Calculated properties

Compound & Space group & Functional & Poisson's ratio (Hill average) & Longitudinal speed of sound in a polycrystal [km/s] & Transverse speed of sound in a polycrystal [km/s] & Elastic Debye temperature [K] \\
\hline
Sc$_{3}$InO & Pm$\bar{3}$m & PBEsol & 0.233 & 6.228 & 3.676 & 472.0 \\